{"formula": "sulvanite-type NbCu3Te4", "case": "I dopant on a Te site (I_Te)", "xc": "r2SCAN+rVV10 with HSE06 band edges", "remark": "further charges may be stable", "unpaired electron number in the q = +1 state": 0.00, "unpaired electron number in the q = 0 state": 1}
{"formula": "DyK3As2S8", "sg": "C2/c", "case": "(010) surface plane, terminated by half a plane of K, with KS2 beneath, from the bulk band edges", "xc": "r2SCAN+rVV10", "remark": "4f levels left out", "electron affinity χ [eV]": 2.8}
{"formula": "ordered Hg0.75Cd0.25Te", "sg": "P-43m", "case": "neutral Te vacancy defect (Vac_Te), in the tellurium-rich limit", "xc": "r2SCAN+rVV10", "remark": "ends as Hg on Te's site beside a vacancy of Hg", "defect formation enthalpy ΔHf [eV]": 1.5}
{"formula": "HfZrO4", "sg": "Pc", "case": "F on O's site next to Sr on Hf's site, an ordered alloy", "xc": "HSE06 hybrid DFT", "remark": "the host may rearrange around F_O–Sr_Hf(+2); shallow levels aren't counted", "most positive stable charge state [e]": 2}
{"formula": "CrPSe2S2", "sg": "C2/m", "xc": "r2SCAN+rVV10", "M_tot (monolayer) [μB per formula unit]": 3, "monolayer thickness between outermost atomic centers [Å]": 3.60, "bulk layer spacing d [Å]": 6.19, "minimum interatomic separation between neighbouring layers [Å]": 3.72}
{"formula": "C14 Fe2Hf", "sg": "P63/mmc", "case": "(10-10) surface plane, Hf2Fe-terminated, with 2 Fe beneath", "xc": "r2SCAN meta-GGA", "specific surface energy [J m-2]": 2.5}
{"formula": "Nb2Ca2O7", "sg": "Cmc21", "case": "(110) surface plane, CaO-terminated, with O beneath, from the bulk band edges", "xc": "r2SCAN meta-GGA", "ionization potential [eV]": 6.3}
{"formula": "Ni2LaB2C", "sg": "I4/mmm", "case": "(112) surface plane, B-terminated, with LaNi2C beneath", "xc": "r2SCAN meta-GGA", "vacuum work function [eV]": 3.4}
{"formula": "CuNiScSi2", "sg": "I-4m2", "case": "(101) surface plane, terminated by half a plane of Sc, with Cu beneath", "xc": "r2SCAN meta-GGA", "vacuum work function [eV]": 3.6}
{"formula": "Al3ZnSr2", "sg": "Cm", "case": "(010) surface plane, Al3ZnSr2-terminated, with Al3ZnSr2 beneath", "xc": "r2SCAN meta-GGA", "vacuum work function [eV]": 3.3}
{"formula": "LiGeBO4", "sg": "I-4", "case": "N dopant on an O site (N_O)", "xc": "r2SCAN with HSE06 band edges", "emission linewidth at room temperature for hole capture by the -1 charge state [eV]": 0.81}
{"formula": "ordered BeSn0.5Si0.5As2", "sg": "I-4", "case": "(101) surface plane, As-terminated, with Be and As beneath", "xc": "r2SCAN meta-GGA", "vacuum work function [eV]": 5.1}
{"formula": "ZnY2O4", "sg": "C2/m", "case": "Sm dopant on an Y site (Sm_Y), 4i site at (0.34, 0, 0.19), under the growth conditions most favorable for the defect", "xc": "r2SCAN with HSE06 band edges", "remark": "further charges may be stable", "midgap formation energy [eV]": 0.03}
{"formula": "Zr2La2O7", "sg": "C2/m", "case": "Mg dopant on a La site (Mg_La)", "xc": "r2SCAN with HSE06 band edges", "emission FWHM at room temperature for electron capture in charge state 0 [eV]": 0.72}
{"formula": "wolframite TaInO4", "case": "native Ta interstitial (Ta_i)", "xc": "r2SCAN with HSE06 band edges", "remark": "further charges may be stable", "unpaired electron number in the q = +5 state": 0.00, "unpaired electron number in the q = +3 state": 0.00, "unpaired electron number in the q = +2 state": 1, "unpaired electron number in the q = +1 state": 0.00, "unpaired electron number in the q = 0 state": 1}
{"formula": "La2Ti3O9", "sg": "C2/m", "case": "O vacancy, site 2c at 0 0 0.5", "xc": "DD-RSH-CAM", "remark": "further charges may be stable; The perfect crystal gains by a distortion that a defect or a carrier set off in another calculation, so it is probably unstable at 0 K, and these numbers are for the undistorted form", "(2+/+) thermodynamic transition level above the valence band edge [eV]": 4.48, "(2+/+) thermodynamic transition level below the conduction band edge [eV]": 0.00, "(+/0) thermodynamic transition level above the valence band edge [eV]": 4.48, "(+/0) thermodynamic transition level below the conduction band edge [eV]": 0.00}
{"formula": "baddeleyite (ZrO2)", "case": "oxygen–zirconium divacancy (Vac_O–Vac_Zr)", "xc": "HSE06 hybrid DFT", "remark": "the host may rearrange around v_O–v_Zr(0); the host may rearrange around v_Zr(0); v_Zr can rearrange into a lower defect", "pairing energy for neutral pair from neutral constituents (positive if bound) [eV]": 6.02}
{"formula": "Co4LaB4", "sg": "P42/n", "case": "(110) surface plane, terminated by half a plane of La, with B beneath", "xc": "r2SCAN meta-GGA", "isotropic surface stress f (tensile positive) [N/m]": 2.9}
{"formula": "Mo3Bi10O24", "sg": "C2", "case": "native O interstitial (O_i), Δμ at the growth limit of lowest defect ΔHf", "xc": "r2SCAN with HSE06 band edges", "remark": "further charges may be stable", "midgap formation energy [eV]": 0.63}
{"formula": "AsS2", "sg": "P21", "case": "Se dopant on a S site (Se_S), Wyckoff position 2a (0.4, 0.82, 0.25)", "xc": "r2SCAN+rVV10 with HSE06 band edges", "ZPL for capture of a valence-band hole (initial charge state -2) [eV]": 1.67, "E_rel (h⁺ capture at q = -2) [eV]": 0.60, "⟨ħω⟩ (h⁺ capture, initial q = -2) [meV]": 16, "lower-bound Huang-Rhys factor for capture of a hole by the defect with charge -2": 36.7, "classical activation energy for non-radiative capture of a hole by the defect with charge -2 [eV]": 0.48, "PL peak position for radiative hole capture by the -2 charge state [eV]": 1.07}
{"formula": "La3TiBi5", "sg": "P63/mcm", "case": "(10-10) surface, ending in La over Bi", "xc": "r2SCAN+rVV10", "isotropic surface stress f (tensile positive) [N/m]": 0.5}
{"formula": "wurtzite AlAs", "case": "As-on-Al antisite (As_Al)", "xc": "r2SCAN with HSE06 band edges", "remark": "further charges may be stable", "unpaired electron number in the q = +2 state": 0.00, "unpaired electron number in the q = +1 state": 1, "unpaired electron number in the q = 0 state": 0.00, "unpaired electron number in the q = -2 state": 0.00}
{"formula": "Ba9Ge4O", "sg": "I4/m", "case": "(100) surface plane, Ge-terminated, with Ba beneath", "xc": "r2SCAN meta-GGA", "vacuum work function [eV]": 2.5}
{"formula": "MgCoBO4", "sg": "Pnma", "case": "Al on Mg's site, in the growth that favours it most", "xc": "r2SCAN with HSE06 band edges", "midgap formation energy [eV]": 0.23}